Calculated properties

LiCuInAlSe₄ [I4̄] | PBEsol | reciprocal of the direction-averaged inverse hole effective mass: 0.501 m_e | Hill-averaged shear modulus GH: 19.68 GPa | Young's modulus (Voigt–Reuss–Hill average): 52.20 GPa | elastic stiffness constant C11: 64.92 GPa | elastic stiffness constant C12: 41.27 GPa | elastic stiffness constant C13: 42.01 GPa
ordered Cd₀.₅Zn₀.₅S [Pmn2₁] | SCAN+rVV10 | theoretical VBM–CBM gap: 1.88 eV